Calculated properties

We ran r²SCAN+rVV10 on Gd2PI2 (P-3m1) and found that its theoretical band gap is 0.00 eV.

We ran r²SCAN+U on Fe<sub>13</sub>Ti<sub>7</sub>O<sub>30</sub> (P1) and found that its site magnetic moment (max.) is 3.92 μ_B, its magnetization is 0.27 T and its energy of the lowest non-ferromagnetic order relative to the ferromagnetic state is -100 meV per magnetic atom.

We ran B3LYP on PbMg8Hg7O16 (C2/m) and found that its formation energy per atom is -1.58 eV/atom.

We ran r2SCAN on the (001) surface of Mn5GeB2 (I4/mcm) and found that its N<sub>2</sub> adsorption energy using the regularized-restored SCAN (r²SCAN) functional is -0.07 eV.